Simulation summary

Q: What does ωB97M-V/SMD//B3LYP-D4 give for the intermediate in the aqueous cleavage of the Si-H bond of Si(GeH3)F2-H (a cluster model of SiGe) by HF (3 further explicit waters, etchant at 1 mol/L, associative path; at this point: adduct)?
A: The bond order (Wiberg) of the Si–H linkage to the departing fragment is 0.87, the net atomic charge of the silicon centre from intrinsic atomic orbitals is 1.39 e and the intrinsic atomic orbital (IAO) charge of the departing hydrogen is -0.21 e.

Q: What does ωB97M-V/SMD//B3LYP-D4 give for the intermediate in the aqueous cleavage of the Si-H bond of Si(GeH3)3-H (a cluster model of SiGe) by F⁻ (3 further explicit waters, etchant at 1 mol/L, associative path; at this point: adduct)?
A: The bond order (Wiberg) of the Si–H linkage to the departing fragment is 0.91, the net atomic charge of the silicon centre from intrinsic atomic orbitals is 0.44 e, the intrinsic atomic orbital (IAO) charge of the departing hydrogen is -0.14 e and the Si-F WBO (newly formed bond) is 0.26.